Compound  Space group  Method  Size of the spin moment per neptunium atom with spin-orbit interaction included [Bohr magnetons]  net spin magnetic moment including spin–orbit interaction [μB per formula unit]
NaTlNpCl5  C2/c  r2SCAN+U  3.57  3.88